Relaxed structures from a DFT study of C on Se's site in free-standing monolayer WSe2 (2H) under 2% biaxial compression

They can include metastable forms and reference structures, such as a clean host or a free molecule. Learned potentials proposed many of the starting structures, and made any amorphous part.

A slab (CSe71W36, charge +1, net moment 1 μB), relaxed in HSE06:
108
Lattice="19.3288 0 0 -9.6644 16.7392 0 0 0 19" pbc="T T F"
Se 0.001 1.86 7.687
Se 3.26 1.848 7.849
Se 16.067 1.852 7.841
Se 1.62 4.69 7.848
Se 8.026 15.777 7.84
Se 6.459 1.859 7.914
Se 9.666 1.862 7.929
Se 12.868 1.858 7.91
Se -1.62 4.682 7.85
Se 4.843 4.655 7.907
Se 8.059 4.651 7.933
Se 11.27 4.653 7.932
Se 14.489 4.656 7.909
Se 6.447 7.443 7.933
Se 9.667 7.44 7.94
Se 12.883 7.441 7.935
Se -3.23 7.454 7.913
Se 0 7.472 7.89
Se 3.229 7.454 7.913
Se -4.833 10.229 7.931
Se -1.613 10.236 7.923
Se 1.611 10.239 7.921
Se 4.836 10.229 7.929
Se 8.055 10.223 7.932
Se 11.275 10.225 7.935
Se -6.435 13.004 7.913
Se -3.216 13.014 7.924
Se 0 13.019 7.925
Se 3.214 13.011 7.919
Se 6.433 13.004 7.91
Se 9.667 13.009 7.909
Se -8.03 15.785 7.851
Se -4.804 15.793 7.89
Se -1.602 15.805 7.922
Se 1.6 15.806 7.919
Se 4.807 15.794 7.889
W -0.011 0.037 9.473
W 16.108 0 9.539
W -1.583 2.762 9.473
W 1.583 2.775 9.477
W 0 5.591 9.546
W -6.433 16.733 9.547
W 9.663 0.001 9.613
W 4.822 2.783 9.576
W 8.053 2.786 9.615
W 11.279 2.79 9.614
W 14.505 2.779 9.574
W -3.204 5.577 9.577
W 3.211 5.573 9.576
W 6.44 5.578 9.612
W 9.664 5.58 9.625
W 12.89 5.575 9.613
W -4.831 8.369 9.617
W -1.61 8.366 9.598
W 1.61 8.372 9.597
W 4.829 8.37 9.615
W 8.055 8.368 9.625
W 11.278 8.371 9.626
W -6.442 11.16 9.617
W -3.22 11.16 9.615
W -0.001 11.161 9.611
W 3.223 11.157 9.612
W 6.446 11.162 9.614
W 9.662 11.164 9.612
W -1.609 13.947 9.612
W 1.612 13.95 9.61
W 4.828 13.949 9.594
W -8.047 13.965 9.577
W -4.835 13.951 9.598
W 8.05 13.961 9.573
W -3.22 16.737 9.597
W 3.22 16.736 9.594
C 0.012 1.864 10.317
Se 3.154 1.852 11.218
Se 16.175 1.852 11.217
Se -1.568 4.586 11.215
Se 1.571 4.596 11.218
Se -8.088 15.878 11.215
Se 8.081 15.87 11.217
Se 6.42 1.858 11.283
Se 9.667 1.859 11.302
Se 12.909 1.855 11.282
Se 4.808 4.635 11.275
Se 8.046 4.645 11.304
Se 11.283 4.646 11.305
Se 14.525 4.633 11.272
Se -3.209 7.42 11.286
Se 0.001 7.419 11.271
Se 3.209 7.42 11.283
Se 6.435 7.435 11.304
Se 9.666 7.44 11.313
Se 12.894 7.432 11.306
Se -4.83 10.23 11.304
Se -1.609 10.221 11.295
Se 1.609 10.224 11.295
Se 4.833 10.231 11.301
Se 8.055 10.237 11.305
Se 11.273 10.239 11.305
Se -6.454 13.039 11.286
Se -3.228 13.025 11.295
Se 0.002 13.02 11.299
Se 3.227 13.023 11.294
Se 6.451 13.041 11.282
Se 9.664 13.051 11.272
Se -4.849 15.82 11.272
Se -1.616 15.81 11.295
Se 1.617 15.812 11.294
Se 4.855 15.822 11.262
